{"formula": "Mn6SiGe2", "sg": "P-62m", "xc": "DFT-HSE06", "remark": "doubtful; without LO-TO splitting", "highest optical phonon frequency at Γ [cm⁻¹]": 388}
{"formula": "SnZr3STe7", "sg": "P3m1", "case": "-2.4% biaxial strain in the (0001) plane", "xc": "MS2", "N(E) within ~0.4 eV of EF [states/eV per atom]": 0.340}
{"formula": "YCoSi", "sg": "P4/nmm", "xc": "revTPSS", "magnetic moment [μB/atom]": 0.0}
{"formula": "Li2BaBiP", "sg": "I4mm", "xc": "DFT-PBEsol", "N(E) within ~0.2 eV of EF [states/eV per atom]": 0.206, "Hill shear modulus [GPa]": 28.66, "modulus of elasticity (Hill average) [GPa]": 68.19, "C11 [GPa]": 82.58, "C12 [GPa]": 14.81, "C13 [GPa]": 20.60}
{"formula": "RhTeS2", "sg": "C2/m", "case": "+0.8% biaxial strain in the (001) plane", "xc": "DFT-HSE06", "N(E) within ~0.2 eV of EF [states/eV per atom]": 0.253, "mean Fermi speed [10⁵ m/s]": 7.034}
{"formula": "Cs4AuCl3", "sg": "Pm-3m", "xc": "DFT-PBEsol", "formation energy from the elements [eV per atom]": -1.5}
{"formula": "Nb2Ru2CN", "sg": "Pm", "case": "on the lattice of Mo2Ru2CN", "xc": "HISS", "calculated bandgap [eV]": 0.0}
{"formula": "BeCd3TeSe3", "sg": "R3m", "xc": "DFT-HSE06", "Γ-point frequency of the computational cell's topmost phonon branch [cm⁻¹]": 416.8, "E_mix (ref. BeCd3Se4 and BeCd3Te4, both P-43m) [meV per atom]": 13.81}
{"formula": "Zn5S2Se2Te", "sg": "I-4m2", "xc": "PET-OMat-S (machine-learned potential)", "Hill shear modulus [GPa]": 27.71, "modulus of elasticity (Hill average) [GPa]": 71.53, "C11 [GPa]": 102.4, "C12 [GPa]": 24.62, "C13 [GPa]": 45.02, "C33 [GPa]": 78.42}
{"formula": "NbIO4F2", "sg": "P1", "xc": "rVV10", "directionally averaged hole effective mass (harmonic mean) [m0]": 1.443, "Hill shear modulus [GPa]": 25.41, "modulus of elasticity (Hill average) [GPa]": 58.39, "Γ-point frequency of the computational cell's topmost phonon branch [cm⁻¹]": 870.1, "Poisson's ratio from the Hill-averaged bulk and shear moduli": 0.149, "longitudinal sound velocity vl (polycrystalline) [km/s]": 3.715}
{"formula": "HfZr4Zn", "sg": "P4/mmm", "xc": "DFT-r2SCAN", "unit-cell parameter a [Å]": 3.229, "c [Å]": 12.45, "mass density [g/cm³]": 7.783, "mean nearest-neighbor separation [Å]": 3.040}
{"formula": "AgZnAlS3", "sg": "Cm", "xc": "PET-OMAD-S (machine-learned potential)", "K0 [GPa]": 72}
{"formula": "TlInSeBr6", "sg": "I-4", "xc": "DFT-r2SCAN", "lowest zone-centre optic mode frequency (negative when imaginary) [cm⁻¹]": 11.57, "⟨ε∞⟩": 5.586, "directionally averaged long-wavelength refractive index": 2.364}
{"formula": "LaMn2Ga2", "sg": "I4/mmm", "xc": "DFT (LDA)", "remark": "not the ground state", "magnetic moment [μB/atom]": 1.4}
{"formula": "RaMgPH", "sg": "P3m1", "case": "(0001) plane strained biaxially by -0.5%", "xc": "rVV10+SOC", "remark": "without LO-TO splitting", "highest optical phonon frequency at Γ [cm⁻¹]": 1014}
{"formula": "TaPt2", "sg": "Cmcm", "case": "[001], [100] shear strain component = +4.5%", "xc": "PET-MAD-S 1.6 (machine-learned potential)", "lowest zone-centre optic mode frequency (negative when imaginary) [cm⁻¹]": 58.94}